Computed values

SrMg2Si (P4/nmm) / r²SCAN / volume 26.0 Å³ per atom
Ag2GeP2 (I-42d) / r²SCAN / volume 19.2 Å³ per atom
FrPO2N2H4 (P43212) / r²SCAN / volume 12.7 Å³ per atom
KSrInBr6 (P-31c) / r2SCAN+rVV10 / volume 35.7 Å³ per atom